DFT results

GFN1-xTB (tight binding) gives tellurium at the selenium position (site 1 of 4) in 4Ha-NbSe2 (Te doping level: 4.17%) a density of electronic states g(E) within roughly 0.4 eV on either side of the Fermi level of 1.127 states/eV per atom.

rSCAN gives marcasite-type RuN2 a density of electronic states g(E) within roughly 0.4 eV on either side of the Fermi level of 0.450 states/eV per atom.

r2SCAN meta-GGA gives Cu6InO8 [Fm-3m] a density of electronic states g(E) within roughly 0.4 eV on either side of the Fermi level of 0.436 states/eV per atom.

HSE06 hybrid DFT gives arsenic at the germanium position in ordered LaCuGe0.5Sn0.5 [P-6m2] (substituted fraction x = 1/4) a density of electronic states g(E) within roughly 0.4 eV on either side of the Fermi level of 0.401 states/eV per atom.

DFT (PBEsol) gives Rb2NaMgF6 [I4/mmm] a density of electronic states g(E) within roughly 0.4 eV on either side of the Fermi level of 1.430 states/eV per atom.

DFT (PBEsol) predicts that a neutral vacancy on the platinum sublattice (next to 4 Cu, 5 Pt and 3 Y) in Y2Pt5Cu5 [Pmmm] (calculated in a cell of 24 atoms) has a density of electronic states g(E) within roughly 0.4 eV on either side of the Fermi level of 0.389 states/eV per atom.

DFT-LDA predicts that TiCu2Sb [P4/mmm] has a density of electronic states g(E) within roughly 0.4 eV on either side of the Fermi level of 0.501 states/eV per atom.

mTASK predicts that Hf2TaAu [P4/mmm] has a density of electronic states g(E) within roughly 0.4 eV on either side of the Fermi level of 0.792 states/eV per atom.